Simulation summary

formula	space group	system	method	remark	result
wurtzite GaN	P63mc	B on Ga's site next to Mn on Ga's site, charge 0, spin 2, about C1 symmetry	HSE06	-	total net spin on boron atoms 0.01 electrons; total net spin on gallium atoms 0.09 electrons; total net spin on manganese atoms 3.85 electrons; total net spin on nitrogen atoms 0.05 electrons
h-boron nitride	P6$_3$/mmc, hexagonal	Be–C complex (Be$_{B}$–C$_{N}$), in the 0 charge state with spin 1, roughly C_2v point symmetry, at the measured lattice	DD-PBE0 on HSE06 geometries	the ground state is unsure	total net spin on boron atoms 0.15 electrons; total net spin on beryllium atoms 0.18 electrons; total net spin on carbon atoms 1.26 electrons; total net spin on nitrogen atoms 0.40 electrons
Si2N2O	Cmc21	B on Si's site next to N on O's site, charge 0, spin 1, about C1 symmetry	PBEsol on HSE06 geometries	-	total net spin on boron atoms -0.02 electrons; total net spin on nitrogen atoms 1.93 electrons; total net spin on oxygen atoms 0.04 electrons; total net spin on silicon atoms 0.04 electrons
α-quartz silica	P3$_2$21, trigonal	B–Li complex (B$_{Si}$–Li$_{i}$), spin-1/2 center with charge +1 and roughly C1 symmetry	r²SCAN on HSE06 geometries	-	total net spin on boron atoms 0.00 electrons; total net spin on lithium atoms 0.00 electrons; total net spin on oxygen atoms 1.02 electrons; total net spin on silicon atoms -0.01 electrons